amorphous Zr49Bi46Al5 oxide by r2SCAN with HSE06's shift (remark: a learned potential made the glass) => computed optical band gap Eg from the Tauc plot 3.77 eV, n(633 nm) 2.295